DFT results

According to SevenNet-l3i5 (machine-learned potential), Cs₂ScInI₄Br₂ [P1̄, No. 2] has an incompressibility of 10 GPa. According to DFT-PBEsol, IrCu4Al3 [P3m1] has an incompressibility of 147 GPa.